Computed values

- Sc2YN3(100) surface (space group P4/nmm), 8.2 Å thick: r2SCAN electron affinity 2.80 eV
- Ca2HfPbO6 (space group P21/c), (010) surface, 8.7 Å film: HISS electron affinity 3.89 eV
- CdGeTeO6(11-20) surface (space group P312), 5.1 Å thick: r2SCAN+rVV10 electron affinity 6.12 eV
- Na6OTe2(10-10) surface (space group P-3m1), 11.8 Å thick: HSE12s electron affinity 2.91 eV
- TiPtSe4 (space group C2/m), sheet, 1 layer: SOGGA electron affinity 4.68 eV
- PdLiRbF6(11-20) surface (space group P312), 5.2 Å thick: BEEF-vdW electron affinity 6.92 eV
- La2UO6(11-20) surface (space group P-3m1), 5.9 Å thick: HISS+SOC electron affinity 2.67 eV
- C(111) surface (space group Fd-3m), slab thickness 6.2 Å, H-passivated: PBEsol electron affinity 0.89 eV
- Sn2CdO2Br2 (space group C2/m), 2D sheet, layer number N = 1: HSE06 electron affinity 3.05 eV
- SnTiS4(110) surface (space group Imma), 10.0 Å thick: PBEsol electron affinity 5.36 eV
- ScInMnSe3 (space group Cmcm), (110) surface, 7.4 Å film: HSE06 (remark: not the ground state; doubtful) electron affinity 4.02 eV
- ordered Cd0.6Hg0.4Se0.2Te0.8(11-20) surface (space group R3m), 9.1 Å thick: r2SCAN+D3(BJ)-ATM electron affinity 4.02 eV
- HfS2Br2, 2D sheet: HSE06 electron affinity 4.00 eV
- Hg2CdS3(100) surface (space group Imm2), 12.4 Å thick: PBEsol electron affinity 4.95 eV
- Sr3SSe2(11-20) surface (space group P-3m1), 10.8 Å thick: HSE06 electron affinity 1.95 eV
- In2S3, 2D sheet: HSE06 electron affinity 4.63 eV